First-principles data

Within RPBE//r2SCAN+rVV10, the removal of one surface atom as Ni(g) on NiAl (110) surface, bare before adsorption, with 8.7 × 10¹⁴ Br atoms/cm² adsorbed (0.92 nm² cell) (remark: not checked against measurements; an upper bound) is found to have a ΔE_removal at the most favorable site found, with any ligands drawn from the surface of 4.66 eV.